ScTi3N4 in P63/mmc, with the lattice vectors of YTi3N4 by r²SCAN → incompressibility 208 GPa
HfCoIn5 in P4/mmm by PET-OMat-S (machine-learned potential) → incompressibility 77 GPa
Ga3B5N7P in P3m1 by SevenNet-0 (machine-learned potential) → incompressibility 198 GPa
CaCePd2As2 in Pmma by PET-OMat-S (machine-learned potential) → incompressibility 79 GPa